A nearest-neighbor Be_i–Fe_Ga pair in alpha-GaN (charge +2, spin 5/2, about Cs symmetry, nucleus: Fe with 4 N at 1.95 to 2.10 Å, part of the defect and with the most spin) was studied in HSE06 (remark: transition-metal guests' couplings missed their lab check; the orbital term is left out, and may be large), where its ⁵⁷Fe isotropic HFC constant equals -14.8 MHz and its iron-57 axial hyperfine constant (A∥ − A_iso)/2 equals -0.16 MHz.